amorphous form of InGaZnO4, Ga atom (with a share of the trapped electrons; neighbours O at 1.89, 1.90 and 1.95 Å; nearest metal Zn at 2.50 Å; 1.47 Å from the defect) at an O vacancy (charge 0; the missing O was bonded to 1 Ga and 2 Zn; nearest metals Ga at 1.5 Å, Zn at 1.5 Å, Zn at 2.2 Å, Ga at 3.2 Å and Ga at 3.6 Å); r2SCAN ΔSCF (remark: not checked against measurements; a learned potential made the glass); core-level Ga 2p binding-energy shift (relative to its element's mean in the defect-free film) -0.54 eV